Formula	Case	Theory	Remark	Core-level Ge 3d5/2 binding energy (from the vacuum level of the adsorbate-free surface, calibrated to one measured line) [eV]	Core-level Ge 3d5/2 binding-energy shift (relative to the substrate's own line) [eV]
clean Ge(100)-p(2×2) with buckled dimers	surface Ge atom (bonded to 3 Ge, and to C of the adsorbate; 0.5 Å below the adsorbate-free surface's top heavy atom) beside intact adsorbed hexafluoroacetylacetone (enol), areal coverage of 0.78 per square nanometer	HSE06 ΔSCF on r²SCAN+rVV10 geometries	its lab check passed, but had no case like this; a 3p hole stands in for the 3d one	33.86	0.04